First-principles data

Within GGA-PBEsol, S substituting for Sb (6-fold site) in InSb-IV (Cmcm) (1 in 12) is found to have a substitution energy of -0.75 eV. The Rb_{Ba} defect in BaPt₂In (P6₃/mmc) (1 of 8 replaced) was studied in GGA-PBEsol, where its substitution energy equals 1.91 eV. Within HSE, the In_{Pt} defect in tetragonal diplatinum silicide (1 of 16 replaced) is found to have a substitution energy of 2.86 eV. Sn substituting for Ga in SrGaSiH (P3m1) (1 in 9) was studied in SevenNet-0 (machine-learned potential), where its substitution energy equals 0.64 eV.